First-principles data

tetragonal AlZr2ScN (P4/mmm, #123) / DFT (r2SCAN) / reflectance at a wavelength of 450 nm: 57 % / reflectance at a wavelength of 550 nm: 52 % / reflectance at a wavelength of 633 nm: 46 % / reflectance at a wavelength of 650 nm: 45 %